Simulation summary

Q: What does r2SCAN+D3(BJ) give for V_Te^{0} in NiTeSe (P3m1) (supercell of 27 atoms)?
A: The average outward displacement of the defect's nearest neighbors is 0.097 Å and the maximum host-atom displacement Δr_max is 0.106 Å.

Q: What does DFT-PBE give for V_Y^{0} in EuY2Se4 (I-42d) (supercell of 28 atoms)?
A: The average outward displacement of the defect's nearest neighbors is 0.120 Å and the maximum host-atom displacement Δr_max is 0.159 Å.

Task: estimate the DFT-PBEsol result for Co_Hf^{0} in HfCo2 (Fd-3m) (supercell of 24 atoms).
Answer: average outward displacement of the defect's nearest neighbors -0.053 Å and maximum host-atom displacement Δr_max 0.223 Å

Task: estimate the PBE+D3(BJ) result for Se_S^{0} in ordered GaSe0.5S0.5 (P-6m2) (supercell of 32 atoms).
Answer: average outward displacement of the defect's nearest neighbors 0.032 Å and maximum host-atom displacement Δr_max 0.033 Å